Formula	Space group	Case	Functional	Remark	Result	expt.
pristine Mo(110) slab	-	band of the wag of CH2 bonded to C and two Mo (mixed with the wag of CH2 bonded to C and three Mo; one mode per cell) at the reacting site after the step Et* → CH2=CH2* + H* (earlier: Et is adsorbed alone), 1.1 nm² cell	rev-vdW-DF2	such values missed their lab check in r2SCAN+rVV10; the product may have lower forms	harmonic frequency ω 1010 cm^-1	-
missing Ga atom near the Al2O3/Ga-terminated GaAs(001) interface	-	3.2 Å into the GaAs from interface 1, the upper cation-terminated (001) face of GaAs against Al2O3, at a site bonded to 4 As	TASK	one site in one model; a metastable level in HSE06; includes a wider rearrangement of the stack; the defect moves or rebonds away from this site; not converged with the cell's size; the same calculation in HSE06 missed its lab check	E(+3/+2) − EV, with EV of GaAs 0.22 eV; E(+1/0) − EV, with EV of GaAs 1.14 eV	-
Si–Ge bond cleavage in Si(GeH3)(OH)2-GeH3 (a cluster model of SiGe) by F⁻ in aqueous solution	-	4 further explicit waters, etchant at 1 mol/L, associative path	B3LYP-D4/C-PCM	this method missed its lab check; ωB97M-V's barriers for Ge and SiGe are far above those from measured etch rates	increase in Gibbs energy at 25 °C across the pair of points setting the barrier in ωB97M-V 44.4 kJ/mol	-
B-doped GaN (P63mc, 1.39% of Ga sites substituted, 6.1×10²⁰ cm⁻³)	-	periodic array of neutral dopants, at the undoped r2SCAN lattice, no spin-orbit coupling	r2SCAN meta-GGA	not checked against measurements	CB velocity ratio (doped/undoped, corrected for zone folding, at the EF expected for 1 e⁻ per dopant) 0.99; unfolded conduction-band spectral weight at the Fermi level expected for one electron per dopant 99 %; B-projected weight of the conduction band at the EF expected for one electron per dopant 0.3 %; site-projected conduction-band weight (replaced atom, before doping, at the level reached with one electron per dopant) 0.5 %	-
the reaction Mo(CH3NCH2)(N(CH3)2)* → Mo(N(CH3)2)* + CH3NCH2* on Si-terminated Mo5Si3(110)	-	-	harmonic transition-state theory on r2SCAN+rVV10//rev-vdW-DF2	the same calculation in rev-vdW-DF2 missed its lab check on barriers	log10 of the forward rate constant in s⁻¹ at 200 °C 2.2; log10 of the forward rate constant in s⁻¹ at 300 °C 4.1; log10 of the forward rate constant in s⁻¹ at 400 °C 5.5; log10(k_rev/s⁻¹) at 300 °C, per site at unit coverages 1.5	-
Al3Zr	I4/mmm	free-standing 0.42 nm thick (110) film, D023 structure, 3 atomic layers, both faces Al-terminated, 300 K, current along [1-10], by projection on atomic spheres	r2SCAN meta-GGA	partly reconstructed from the ideal cut	G_layer/G_total (ballistic, layer 1 from the top, Al) 18.4 %; G_layer/G_total (ballistic, layer 2 from the top, Al/Zr) 63.3 %	-
(CH3)3CNH2(ads) → CH3C(CH2)(CH3)NH2(ads) + H(ads) on Ru(0001) with 2.9 nm⁻² of preadsorbed trimethylenemethane	-	1.02 nm² cell, tmm: trimethylenemethane	r2SCAN+rVV10//rev-vdW-DF2	the same calculation in rev-vdW-DF2 missed its lab check on clean surfaces' barriers; it binds differently on the clean surface	ΔETS relative to the clean surface (gas-phase reference for both) 1.32 eV	-
C-doped Si3Ge (P-4m2, 1.56% of Ge sites substituted, 1.9×10²⁰ cm⁻³)	-	ordered alloy, periodic array of neutral dopants, at the undoped r2SCAN lattice, no spin-orbit coupling	LAK on r2SCAN geometries	not checked against measurements	host-band free-carrier density normalised to the dopant density 0.00	-
amorphous MgAl2O4	-	reaction Mg-O + HF → Mg-F + H-O of one molecule with one Mg-O bond, at one 2.12 Å bond picked for a low product, with the attacked Mg bonded to 5 O, and the leaving O to 1 Al and 3 Mg at angles of 83°, 88° and 128° to the bond	PBE0-D3(BJ) on r2SCAN+rVV10 geometries	the same calculation in r2SCAN+rVV10 missed its lab check on reaction energies; a learned potential made the glass; other bonds change too; the search is unsure in glasses with a metal; the molecule falls apart with no barrier; the attacked bond doesn't fully break; includes a lasting rearrangement of the glass	energy of reaction from the separated gas molecule and glass, negative when energetically favored -1.73 eV	-
cleavage of the Si–Si bond in the Si cluster model SiH(SiH3)2-SiH3 by aqueous F⁻	-	6 further explicit waters, etchant at 1 mol/L, direct path with no adduct	ωB97M-V/SMD//B3LYP-D4	this method missed its lab check; no saddle was found, so a constrained structure stands in for it	electronic energy of the first transition state relative to the separated reactants (Si-F forms and Si-Si breaks) 59.2 kJ/mol	-
aqueous-phase Si–Sb bond cleavage of SiH2(OH)–SbH2 by the NH2O⁻ anion (cluster model of Si doped with Sb)	-	3 further explicit waters, etchant at 1 mol/L, associative path	LC-ωPBE-D3(BJ)/SMD//B3LYP-D4	this method missed its lab check	Gibbs energy change ΔG for forming the prereaction complex from the separated reactants at 25 °C -19.7 kJ/mol; G_rel of the 1st TS (forming Si–O bond, 25 °C, zero at separated reactants) 17.7 kJ/mol; ΔG(INT1, adduct) at 25 °C relative to separated reactants -21.2 kJ/mol; G(TS2) − G(separated reactants) for the Si–Sb bond-breaking step at 25 °C -7.4 kJ/mol; second-intermediate free energy referenced to the free reactants (bond broken, entering group bonded to the centre, 25 °C) -37.6 kJ/mol; G(TS3, H transfer) − G(isolated reactants) at 25 °C -10.4 kJ/mol	-
B-Nb2O5	C2/c	Ar interstitial defect	DD-RSH-CAM	this charge state isn't settled	nearest-neighbor Ar-O distance (charge state -2) 2.41 angstrom	-
non-crystalline In-Ga oxide of metal composition In:Ga = 1:2	-	hydroxyl's O at interstitial H (charge -1; with two electrons trapped on metals)	r2SCAN ΔSCF	a learned potential made the glass; some sites may ionize in a larger cell; some sites aren't minima in HSE06; most sites include a lasting rearrangement of the glass; most sites are probably less stable than at charge +1	1σ width of the O 1s core-level shift (CLS) distribution for 33 sites 0.44 eV	-
rutile GeO2	-	complex formed by a Ge vacancy defect and Zr replacing Ge, in the lowest form on its migration path	DFT (PBEsol)	a rival form or path lies close; not checked against measurements	minimum eigenvalue of the elastic dipole tensor P(q = -4), electron chemical potential at the VBM (positive for a defect that expands the host) 18.9 eV; intermediate principal double-force moment of the defect (elastic dipole, positive = expansive), charge -4, Fermi level at the top of the valence band 29.9 eV; highest elastic dipole principal value for the defect with charge -4, Fermi level at the top of the valence band (expansion positive) 33.3 eV	-
gaseous NbF2Cl3	-	name: trichlorodifluoroniobium	G0W0@ωB97X-D3(BJ)//ωB97X-D3(BJ)	not checked against measurements	ionization energy of occupied level 7, counted from the highest, degenerate levels grouped 15.3 eV; ionization energy of occupied level 8, counted from the highest, degenerate levels grouped 16.3 eV; ionization energy of occupied level 9, counted from the highest, degenerate levels grouped 17.4 eV; ionization energy of occupied level 10, counted from the highest, degenerate levels grouped 25.7 eV; ionization energy of occupied level 11, counted from the highest, degenerate levels grouped 35.4 eV; ionization energy of occupied level 12, counted from the highest, degenerate levels grouped 36.5 eV	-
otherwise clean Ge(001)-2×1, strained by −3.0% in its plane	-	reaction PH2* → PH* + H* (decomposition of an adsorbed fragment; the group's H moves to a surface Ge atom that is two bonds from its site, and its P atom bonds to a surface Ge atom that is two bonds from its site) at the two atoms of one dimer (Ge-PH2 and Ge-H), 2.41 nm² cell	RPBE//r2SCAN+rVV10	r2SCAN+rVV10 missed its lab check on barriers; may be too high, as neighbouring dimers tilt alike at a saddle	activation energy barrier (Ea) 1.19 eV; reverse reaction barrier 0.68 eV	-
non-crystalline In-Ga oxide of metal composition In:Ga = 2:1	-	In atom (bonded to 5 O; to 6 O without the defect; 2.53 Å from the defect) at an O vacancy (charge +2; the missing O was bonded to 2 In and 1 Ga; nearest metals Ga at 1.9 Å, In at 2.5 Å, In at 2.8 Å, In at 3.2 Å and In at 3.6 Å)	HSE06 on r2SCAN geometries	such values missed their lab check, which had only other elements; a learned potential made the glass; includes a lasting rearrangement of the glass	nuclear quadrupole interaction constant C_Q(¹¹⁵In) -317 MHz	-
AlN	-	Fe replacing Al, net spin 5 μB at charge 0 and 4 μB at charge -1	DD-r2SCAN	-	acceptor ionization energy (0/-) 3.94 eV; (0/-) level's depth below the conduction band minimum 2.71 eV	AlN (P63mc): defect level above the valence band 3 eV (for Fe, acceptor, (-/0), Al site, photoluminescence excitation spectroscopy), defect level above the valence band 3 eV (polycrystal, for Fe, acceptor, (-/0) transition, Al site, PL excitation spectroscopy)
oxidative attack of peracetic acid on the Ge–Si bond of Ge(SiH3)(OH)F–SiH3 (a cluster mimicking SiGe) in aqueous medium	-	3 further explicit waters, etchant at 1 mol/L, multistep oxidation	PBE0-D3(BJ)/SMD//B3LYP-D4	this method missed its lab check; the change with temperature is unreliable; ωB97M-V's barriers for Ge and SiGe are far above those from measured etch rates	log₁₀(k_TST/s⁻¹) per bond (80 °C, [etchant] = 1 M) 1.6	-
HfZrO4	Pc	N on O's site next to Ta on Hf's site, polar orthorhombic phase, Hf and Zr in alternate (001) planes, charge +1, spin 1/2, on the O site with 2 Hf and 1 Zr at a mean 2.11 Å, about C1 symmetry, nucleus: Zr with 6 O at 2.03 to 2.26 Å and 1 N at 2.28 Å, 2.28 Å from the atom with the most spin	PBEsol on HSE06 geometries	this charge is never the stable one	net unpaired spin inside the atomic Voronoi polyhedron -0.005 electrons	-
pristine copper (111) substrate	-	surface Cu atom (bonded to 9 Cu, and to N of the adsorbate; 0.4 Å above the adsorbate-free surface's top heavy atom; one of 3 alike) beside intact adsorbed ZrCp(NMe2)3, coverage 0.67 per nm²	RPBE ΔSCF on r2SCAN+rVV10 geometries	its lab check passed, but had no case like this	Cu 2p3/2 binding energy (referenced to the Fermi level, calibrated to one measured line) 932.58 eV; copper 2p3/2 core-electron binding energy shift (ΔCEBE) from the same level in the substrate -0.23 eV	-
N_O with added H near the a-HfO2/a-In3GaZn2O8 interface	-	2.6 Å into the amorphous In3GaZn2O8 from interface 1	r2SCAN meta-GGA	one site in one model; one charge is only metastable; the glass itself may hold the carrier; the passivant doesn't stay bonded at the defect; the same calculation in HSE06 missed its lab check	Fermi level above the amorphous In3GaZn2O8 VBM at which charge states +1 and 0 have equal formation energy -0.21 eV	-
InAl3P4	P-43m	Mn replacing Al, an ordered alloy	r2SCAN meta-GGA	-	nearest-neighbor Mn-P distance (charge state +1) 2.34 angstrom; manganese displacement from the lattice site in the +1 charge state 0.01 angstrom; nearest-neighbor Mn-P distance (charge state 0) 2.39 angstrom; manganese displacement from the lattice site in the 0 charge state 0.00 angstrom; nearest-neighbor Mn-P distance (charge state -1) 2.44 angstrom; manganese displacement from the lattice site in the -1 charge state 0.00 angstrom	-
B20 CoSi(001)/TiN(111) CSL heterointerface (N-terminated TiN) with interstitial B	-	one solute atom per 1.15 nm², matched at 6:15 surface cells, rotated by 0°, TiN strained by 1.5% and -2.4%	r2SCAN meta-GGA	not checked against measurements; an idealized interface, with no sites tried inside the TiN; r2SCAN probably overstates its magnetism; may not be fully relaxed; the host has moments that may be an artifact; the interface was relaxed in a higher electronic state	EFS^seg, bulk CoSi interstitial site to TiN fracture surface (negative if bound) -4.72 eV	-